compound, space group, case, theory, remark, result
rhombohedral YOF, R-3m, Nb on Y's site, r2SCAN with HSE06 band edges, less sure for a partly filled d or f shell; the host's gap may be too narrow, transition level above valence band (+2/+1) 3.83 eV; transition level below conduction band (+2/+1) 2.81 eV; transition level above valence band (+1/0) 4.26 eV; transition level below conduction band (+1/0) 2.38 eV
amorphous InGaZnO_x (In/Ga/Zn molar ratio 1/4/1), -, "Ga atom (with a share of the trapped electrons; neighbours O at 1.88, 1.92 and 1.94 Å; nearest metal Ga at 2.56 Å; 1.84 Å from the defect) at an O vacancy holding one H (charge -1; as H on metal; the missing O was bonded to 3 Ga and 1 Zn; nearest metals Ga at 1.5 Å, Ga at 1.8 Å, Zn at 2.2 Å, Ga at 2.4 Å and Zn at 3.4 Å)", r2SCAN ΔSCF, "not checked against measurements; a learned potential made the glass; it may ionize in a larger cell; metals trap two of the electrons, and in HSE06 such forms are almost never as stable as charge +1; without the cell's charged background, about 0.2 eV higher per unit of positive charge", core-level Ga 2p binding-energy shift (relative to its element's mean in the defect-free film) -0.88 eV
pristine CoSi2(111) terminated by a complete Si–Co–Si triple layer, -, "surface Si atom (bonded to 3 Co and Si, and to Hf of the adsorbate; level with the adsorbate-free surface's top heavy atom) beside intact adsorbed HfI4, θ = 0.91 nm⁻²", RPBE ΔSCF on r2SCAN+rVV10 geometries, "its lab check passed, but had no case like this; at best metastable, as a reacted form is lower", "core-level Si 2p3/2 binding energy (from the Fermi level, calibrated to one measured line) 98.86 eV; core-level Si 2p3/2 binding-energy shift (relative to the substrate's own line) -0.63 eV"
amorphous In-Ga-Zn oxide (In:Ga:Zn = 3:2:1), -, "In atom (bonded to 5 O at 2.08 to 2.18 Å), defect-free, quenched sample 6", r2SCAN with semicore states, "such values missed their lab check, which had only other elements; a learned potential made the glass", quadrupole coupling C_Q of ¹¹⁵In -109 MHz
amorphous In-Zn oxide (In:Zn = 1:3), -, "Zn atom (neighbours O at 1.93 and 1.93 Å; H at 1.66 Å; nearest metal Zn at 2.58 Å; 1.64 Å from the defect) at an O vacancy holding one H (charge 0; as H on metal; the missing O was bonded to 1 In and 3 Zn; nearest metals Zn at 1.6 Å, In at 2.1 Å, Zn at 2.1 Å, Zn at 2.1 Å and Zn at 3.1 Å)", LAK on r2SCAN geometries, a learned potential made the glass; it may ionize in a larger cell; this form is never the stable one in HSE06, net s spin on the atom (in its PAW sphere) 0.025 electrons; net p spin on the atom (in its PAW sphere) 0.046 electrons; net d spin on the atom (in its PAW sphere) 0.010 electrons
tetragonal HfO2 (P42/nmc), -, "coherent with the (101) plane of the polar phase at +3% biaxial strain, in its own most stable orientation", HSE06 on r2SCAN+rVV10 geometries, "not checked against measurements; the tetragonal cell is distorted, and is tetragonal only on average", calculated band gap 6.50 eV
clean Ge(001)-2×1, -, "band of the symmetric P-H stretch of PH2 bonded to Ge (one mode per cell) at the reacting site after the step PH3(g) → PH2* + H* (at the two atoms of one dimer (bare Ge and bare Ge)), 2.6 nm² cell", r2SCAN+rVV10, the product may have lower forms, harmonic wavenumber 2347 cm-1; anharmonic wavenumber (Morse estimate) 2255 cm-1; harmonic wavenumber with D in place of H 1684 cm-1
Ti on W's site beside a vacancy of Se in free-standing monolayer 2H-WSe2, -, -, dielectric-dependent range-separated hybrid r2SCAN, a charge is only barely stable; such values missed their lab check, transition level above valence band (+1/0) 0.14 eV; transition level below conduction band (+1/0) 2.44 eV; transition level relative to the vacuum level (+1/0) -5.63 eV
CH3CH(CH3)NH2* → CH3CH(CH3)NH* + H* on Al/Cu-terminated θ-CuAl2(101), -, -, harmonic transition-state theory on rev-vdW-DF2, this method missed its lab check on barriers, "log10 of the forward rate constant in s⁻¹ (200 °C) 4.4; log10 of the forward rate constant in s⁻¹ (300 °C) 5.9; log10 of the forward rate constant in s⁻¹ (400 °C) 7.0; log10 of the backward rate constant in s⁻¹ (300 °C, per site at unit coverages) 2.7; log10 of the reaction probability per collision from the gas (300 °C) -1.3"
the aqueous cleavage of the Si-O bond of Si(NH2)2(OH)-OSiH3 (a cluster model of silicon oxynitride) by F⁻ with NH4⁺, -, "3 further explicit waters, etchant at 1 mol/L, its parts already together, associative path", PBE0-D3(BJ)/SMD//B3LYP-D4, this method missed its lab check, "Gibbs energy of the third intermediate relative to the separated reactants (adduct, 25 °C) -23.0 kJ/mol; Gibbs energy of the fourth transition state relative to the separated reactants (Si-O breaks, 25 °C) 36.5 kJ/mol; Gibbs energy of the product complex relative to the separated reactants (25 °C) -0.9 kJ/mol"
glassy Sc2O3, -, "one Ar atom, at one cell's bottleneck, in a ring of 4 Sc and 4 O atoms, centred 1.15 Å from the nearest atom of the undisturbed glass, closest contact Ar to O 2.44 Å, at the transition state", r2SCAN+rVV10, a learned potential made the glass; bonds of the glass change; a lower path may be missing, harmonic wavenumber of the guest with the glass held still (highest mode) 310 cm-1; harmonic wavenumber of the guest with the glass held still (2nd highest mode) 230 cm-1
θ-Al2O3, -, "V(O)–H(i) center, charge 0, spin 1/2, on the O site with 3 Al at a mean 1.79 Å, about Cs symmetry, nucleus: O with 4 Al at 1.80 to 2.01 Å, 3.43 Å from the atom with the most spin, mean of 2 alike", DFT-HSE06, this charge is never the stable one, principal ¹⁷O hyperfine value (smallest in size) -10.6 MHz; principal ¹⁷O hyperfine value (middle in size) -10.7 MHz; principal ¹⁷O hyperfine value (largest in size) -16.7 MHz; core-polarization part of the isotropic ¹⁷O hyperfine coupling 1.33 MHz
amorphous InGaZnO4 with a low mass density of 4.75 g cm⁻³, -, "O atom (of a hydroxyl; neighbours In at 2.13 Å (which has 5 O), In at 2.14 Å (6 O); H at 0.965 Å; 0.96 Å from the defect) at interstitial H (charge +1; as a hydroxyl; nearest metals In at 2.6 Å, In at 2.7 Å, Zn at 3.0 Å, Zn at 3.6 Å and Zn at 3.8 Å)", r2SCAN with a full core hole, such values missed their lab check; a learned potential made the glass, shift of the onset of the O K-edge absorption (relative to the same atom without the defect) 1.63 eV; shift of the centroid of the O K-edge absorption (relative to the same atom without the defect) 0.72 eV
aluminum nitride AlN, -, "C(N)–Si(Al) center, charge +1, Cs symmetry, atom: the defect's C, with 1 Si and 3 Al as neighbours", DFT-r2SCAN, -, "on-site force constant (stiffest axis, with all other atoms held) 27.2 eV/Å²; on-site force constant (middle axis, with all other atoms held) 15.4 eV/Å²; on-site force constant (softest axis, with all other atoms held) 13.1 eV/Å²"
post-reaction complex of the abstraction NiCl2 + GeH3 → NiCl + GeH3Cl in the gas phase, -, in the doublet electronic state, ωB97X-D3(BJ), -, Ni-Cl distance (bond that the reaction breaks) 2.37 Å; Ni-Cl Mayer bond order (bond that the reaction breaks) 0.39; Ge-Cl distance (bond that the reaction forms) 2.19 Å; Ge-Cl Mayer bond order (bond that the reaction forms) 0.82
amorphous In-Ga oxide (In:Ga = 2:1), -, "O atom (of a hydroxyl; neighbours Ga at 1.93 Å (which has 5 O), In at 2.21 Å (6 O), Ga at 2.34 Å (5 O); H at 0.983 Å; 0.98 Å from the defect) at interstitial H (charge +1; as a hydroxyl; nearest metals Ga at 2.4 Å, In at 2.6 Å, Ga at 2.8 Å, Ga at 2.9 Å and In at 3.0 Å)", r2SCAN with half a core hole, such values missed their lab check; a learned potential made the glass, shift of the onset of the O K-edge absorption (relative to the same atom without the defect) 1.48 eV; shift of the centroid of the O K-edge absorption (relative to the same atom without the defect) 1.20 eV
the reactant complex of the gas-phase protolysis TaCl5 + CH3C(O)OH → Ta(CH3C(O)O)Cl4 + HCl, -, singlet, ωB97X-D3(BJ), -, entropy at 298 K and 1 bar relative to the separated reactants -162.8 J/(mol K); total Hirshfeld charge on the first reactant's atoms -0.24 e
"CH4* on clean W2N(001) (tetragonal, β-Mo2N prototype)", -, 0.68 intact molecules per nm², r2SCAN+rVV10, "the surface is metastable, as it has a lower form", net Bader charge on the adsorbate -0.02 e; work function change on adsorption -0.22 eV
H-covered Si(111), -, "reaction GeCl2(g) + H* → GeHCl2* (insertion in a surface bond) at a surface Si atom, 1.15 nm² cell", transition-state theory on r2SCAN+rVV10, not checked against measurements, "log10 of the rate of crossing the barrier in s⁻¹ (from the gas at 1 Torr, per free site, 400 °C) -3.8; log10 of the rate of crossing the barrier in s⁻¹ (from the gas at 1 Torr, per free site, 600 °C) -2.6; log10 of the rate of crossing the barrier in s⁻¹ (from the gas at 1 Torr, per free site, 800 °C) -1.8; log10 of the rate of crossing the barrier in s⁻¹ (from the gas at 1 Torr, per free site, 1000 °C) -1.2; log10 of the rate constant of crossing the barrier in s⁻¹ (from the adsorbed state, 400 °C) 4.5; log10 of the rate constant of crossing the barrier in s⁻¹ (from the adsorbed state, 600 °C) 6.2"
"yttrium-doped Hf0.25Zr0.75O2 in the polar Pca2_1 phase, Y on 6.25% of cation sites with compensating V_O on 1.56% of O sites", -, "σ = 0, one Zr23Hf7Y2O63 SQS supercell, coherent polarization reversal with polar/spacer layer exchange", DFT-r2SCAN, the same calculation in r2SCAN+rVV10 missed its lab check; real films switch at far lower fields, intrinsic coercive field from the path's steepest slope (forward) 8.8 MV/cm; intrinsic coercive field from the path's steepest slope (backward) 7.1 MV/cm
fcc Cu Σ5(310)[001] STGB (Ta on a host site at the boundary), -, "coverage of 1 Ta per 0.20 nm² of grain boundary, strained in tension perpendicular to the boundary at 0 K without Poisson contraction, 40-site bicrystal supercell with a smallest lateral dimension of 3.6 Å and boundaries separated by 12 Å", DFT-PBEsol, not checked against measurements; usually a few % past an instability, ideal tensile strength (the highest normal stress) 23.4 GPa
SiO2 (amorphous) between the (111) faces of two platinum electrodes, -, mean line of the regular Si atoms 3 to 5.5 Å from the metal in the amorphous SiO2 in a stack, r2SCAN ΔSCF, "one small model of the interface; the stack has a lower, rebuilt form; the oxide's binding energies are probably too high", "core-level Si 2p binding energy (from the Fermi level, calibrated to one measured line) 102.68 eV"
gallium phosphide GaP, -, "point defect Pt(Ga), charge +1, spin 1, about Cs symmetry, nucleus: Pt with 4 P at 2.31 to 2.34 Å, part of the defect and with the most spin", PBEsol on HSE06 geometries, "transition-metal guests' couplings missed their lab check; the ground state is unsure; the orbital term is left out, and may be large", axial ¹⁹⁵Pt hyperfine coupling b (A∥ = a + 2b) -91.6 MHz
post-reaction complex for the gas-phase ligand metathesis WO(CH3)2F2 + Al(CH3)3 → WO(CH3)3F + Al(CH3)2F, -, S = 0, ωB97X-D3(BJ) (ωB97X-V for some structures), -, entropy at 298 K and 1 bar relative to the separated reactants -184.7 J/(mol K)
4H-SiC, -, "point defect Rh(i), 4H, q = +3", DFT-r2SCAN, such values missed their lab check, "initial-state C 1s binding-energy shift from the perfect crystal (mean over 3 atoms 2.2 Å from the defect's centre, the lower in value of 2 sorts there) 2.19 eV; initial-state C 1s binding-energy shift from the perfect crystal (mean over 3 atoms 2.2 Å from the defect's centre, the higher in value of 2 sorts there) 2.43 eV"
adsorbate-free Ru(0001), -, "one impact of a neutral 25 eV Ar atom, normal incidence, impact line 0.77 Å from a top Ru atom and 1.30 Å from another Ru atom 2.0 Å below the top, slab at 0 K", r2SCAN molecular dynamics, "one trajectory, not a mean", "kinetic energy of the atoms that stay (at the run's end, after 304 fs) 4.25 eV; gain in potential energy (at the run's end, after 304 fs) 5.61 eV; energy carried off by the damping that stands for the surrounding solid (at the run's end, after 304 fs) 3.76 eV"
"SiH2I2* → SiH2I* + I* step on PtSi(011) with Si termination, axes b < a < c, and 5.1 F per nm² preadsorbed", -, A = 1.58 nm², RPBE//rev-vdW-DF2, "the barrier may be too high, as the path starts above the reactants' lowest state; the surface itself rearranges; the layer rearranges into a higher form than its reference, and a lower one may exist", reverse activation barrier from the separately adsorbed products 0.45 eV; energy of the transition state relative to the gas-phase reactant 1.76 eV
amorphous ZrO2 on amorphous Al2O3, -, O atom (bonded to 3 Zr at 2.05 to 2.11 Å; 2.3 Å from the defect's centre; 1.6 Å into the amorphous ZrO2 from the interface) at an O vacancy (charge -1; spin moment 1 μB; 1.9 Å into the amorphous ZrO2 from the interface) in a stack, PBEsol ΔSCF on HSE06 geometries, atoms' shifts narrowly missed their lab check; one small model of the interface; the mean of any spin-split line, core-level O 1s binding-energy shift (relative to the mean line inside the amorphous ZrO2 without the defect) 0.04 eV
"As dangling bond on an As–As pair whose other back-bonds go to two Ga, near the Al2O3/As-terminated GaAs(001) interface", -, "1.6 Å into the GaAs from interface 2, the lower As-terminated (001) face of GaAs against Al2O3, total charge 0, reaction: As• + NH3 → As-NH2 + H", DFT-r2SCAN, "one path at one site in one model; the released atom ends up bonded, not free; an end point may not be fully relaxed; the bonds that change differ from those named; more than one step, with one saddle converged; the path dips below its start; the reactants have a lower arrangement; only H's modes are counted; not checked against measurements", zero-point correction to the forward barrier (with hydrogen) -0.198 eV; zero-point correction to the forward barrier (with deuterium) -0.140 eV; zero-point correction to the reverse barrier (with hydrogen) -0.073 eV; zero-point correction to the reverse barrier (with deuterium) -0.052 eV; zero-point correction to the reaction energy (with hydrogen) -0.125 eV; zero-point correction to the reaction energy (with deuterium) -0.088 eV
magnesium oxide MgO, -, "Ga(Mg)–Na(Mg) center, charge -1, spin 1/2, about C2v symmetry, nucleus: O with 5 Mg at 2.05 to 2.12 Å and 1 Ga at 2.19 Å, 2.19 Å from the atom with the most spin, mean of 2 alike", r2SCAN on HSE06 geometries, this charge is never the stable one; in a test radical the isotropic part was over 25% off the all-electron value, isotropic ¹⁷O hyperfine coupling a -121 MHz; axial ¹⁷O hyperfine coupling b (A∥ = a + 2b) -10.3 MHz
the reaction CoCp(CO)2(g) + 12 H2O(g) → Co(s) + 7 CO2(g) + 29/2 H2(g), -, -, ωB97M(2) with measured sublimation enthalpies, the same calculation in ωB97M-V missed its lab check, reaction enthalpy at 298 K 5.25 eV
monoclinic Ga2O3, -, "Si(Ga)–Zn(Ga) center, charge state 0, 4-fold coordinated Ga site, C1 symmetry", RPBE at r2SCAN's lattice, -, mean distance from Si to 4 O neighbours (for the defect's Si) 1.656 Å